DFT results

## CSe2 [P42/mnm, No. 136], P = 4 GPa
HSE06+D3 results
mean electron effective mass: 0.57 m_e

## BLiSe2 [I-42d, No. 122], -1.5% [001] uniaxial strain
r2SCAN meta-GGA results
mean electron effective mass: 0.40 m_e

## AlCuO2 [Pna21, No. 33]
LAK results
mean electron effective mass: 0.48 m_e

## Sc2O3 [C2/m], +2.4% shear strain between [001] and [010]
r2SCAN meta-GGA results
mean electron effective mass: 2.57 m_e